LaIr2P2 in I4/mmm (at a pressure of 6 GPa) was studied in optB88-vdW, where its calculated band gap equals 0.00 eV.
Hf2PtS5Se in P3m1 (+2% strain applied along the [1-100] axis) was studied in PET-MAD-S 1.6+D3(BJ) (machine-learned potential), where its volume per atom equals 21.6 A^3/atom.
Within PBEsol, NbLiCu4 in F-43m is found to have a compression modulus of 141 GPa.
Within AM05, MgZrNi4 in F-43m is found to have a ΔH_f of -0.41 eV atom⁻¹.
HfSn2S4Se2 in Cm was studied in rVV10, where its G_VRH equals 18.01 GPa, its Young's modulus E in the Hill approximation equals 45.86 GPa, its Γ-point frequency of the computational cell's topmost phonon branch equals 306.4 cm⁻¹, its formation energy referenced to the Cm phases of Sn3S4Se2 and Hf3S4Se2 equals 44.87 meV/atom and its ν_VRH equals 0.273.
Au3GaBi2 in I4/mmm was studied in SevenNet-0 (machine-learned potential), where its lowest zone-centre optic mode frequency (negative when imaginary) equals -25.96 cm⁻¹.
BaSrHfNbO6 in F-43m was studied in r2SCAN, where its ΔH_f equals -3.33 eV atom⁻¹.
Within rev-vdW-DF2, Ba3CaIr2Ag2N2 in Fmmm is found to have a calculated band gap of 0.00 eV.
Within PBEsol, TiTaZn2 in P4/mmm is found to have a compression modulus of 147 GPa.
ordered AlP0.5Sb0.5 in R3m (-1.5% equibiaxial strain in (10-10)) was studied in CAM-B3LYP, where its calculated band gap equals 3.63 eV.
Rb2SiGeH6 in Pm was studied in N12, where its ε_s equals 7.0.
Within HSE06, ZnCd5Se2Te4 in P3m1 is found to have a calculated band gap of 1.14 eV.
SrCaCu4Si4 in Cmmm was studied in PET-OMAD-S (machine-learned potential), where its volume per atom equals 16.3 A^3/atom.
Ag2AlGaO4 in P-3m1 (m/n superlattice, m = 1, n = 1) was studied in PBEsol, where its ε_s equals 11.0.
AlB4N5 in I-4m2 (-1.5% equibiaxial strain in (001)) was studied in M06-2X, where its calculated band gap equals 7.47 eV.
Within r2SCAN, ZrSiO4 in I41/amd (+4.5% equibiaxial strain in (110)) is found to have a lowest zone-centre optic mode frequency (negative when imaginary) of 161.8 cm⁻¹, an orientationally averaged electronic relative permittivity ε_r,∞ of 3.973 and a polarization-averaged long-wavelength refractive index of 1.993. In the lab, unstrained ZrSiO4 (zircon, I41/amd) shows an electronic permittivity of 3.84 (at optical frequencies, approximate) and a refractive index of 1.923 (white light).
Within PBEsol, RbKCaSnO4 in P2/m (biaxially strained by +3% in the (001) plane, cell otherwise fixed) is found to have a calculated band gap of 1.84 eV.
Within PBEsol+U, MgCd2Nd in Fm-3m is found to have a formation energy referenced to the Fm-3m phases of Mg3Nd and Cd3Nd of -70.00 meV/atom.
MgZn3STe3 in Amm2 was studied in PBEsol, where its directionally averaged hole effective mass (harmonic mean) equals 0.231 m_0, its G_VRH equals 19.61 GPa, its Young's modulus E in the Hill approximation equals 51.89 GPa, its ν_VRH equals 0.323 and its polycrystalline longitudinal elastic wave velocity v_l equals 3.905 km s⁻¹.
Rb3NbSeTe3 in R3m (-2.4% equibiaxial strain in (0001)) was studied in r2SCAN, where its lowest zone-centre optic mode frequency (negative when imaginary) equals 39.18 cm⁻¹, its orientationally averaged electronic relative permittivity ε_r,∞ equals 4.624 and its polarization-averaged long-wavelength refractive index equals 2.150.
Within r2SCAN+D3(BJ), Ti2SSe2Te in P3m1 (on the lattice of Hf2SSe2Te) is found to have a lowest zone-centre optic mode frequency (negative when imaginary) of 17.69 cm⁻¹.
AgCuSc2Se4 in I-42m was studied in r2SCAN+D3(BJ)-ATM, where its ΔH_f equals -1.13 eV atom⁻¹.
Zr2VC2N in I4/mmm was studied in PBEsol, where its DOS within ~0.2 eV of E_F equals 0.542 states/eV per atom, its spin polarization around the Fermi energy equals 14.03 %, its G_VRH equals 172.0 GPa, its Young's modulus E in the Hill approximation equals 418.9 GPa, its C11 equals 432.0 GPa and its C12 equals 172.9 GPa.
cubic antiperovskite K3OI was studied in LDA, where its lowest zone-centre optic mode frequency (negative when imaginary) equals 75.95 cm⁻¹.
Within r2SCAN, Ti4RhPd in P4/mmm is found to have a DOS within ~0.2 eV of E_F of 0.627 states/eV per atom.
Within HSE06, YHfB4 in P6/mmm (remark: without LO-TO splitting) is found to have a highest Γ-point phonon frequency of 786 cm⁻¹.
Within PBEsol, MgZr3P in Pm-3m is found to have a DOS within ~0.2 eV of E_F of 0.665 states/eV per atom, a G_VRH of 54.05 GPa, a Young's modulus E in the Hill approximation of 137.5 GPa, a C11 of 247.5 GPa, a C12 of 27.00 GPa and a C44 of 32.06 GPa.
triclinic CaGe2O5 (-1% equibiaxial strain in (100)) was studied in HSE06 (remark: without LO-TO splitting), where its highest Γ-point phonon frequency equals 905 cm⁻¹.
Within HSE06, TaNi6Sn in P4/mmm is found to have a compression modulus of 205 GPa.
Within HSE06, Mg2CdN2 in C2/m is found to have a calculated minimum vertical band gap of 1.442 eV.
LaPdGe2Si in I4mm (+2% equibiaxial strain in (100)) was studied in MACE-MPA-0 (machine-learned potential) (remark: without LO-TO splitting), where its highest Γ-point phonon frequency equals 291 cm⁻¹.
Within HSE06+D3(BJ), BiSb3S6 in Cm (at 0.5 GPa) is found to have a calculated minimum vertical band gap of 1.006 eV.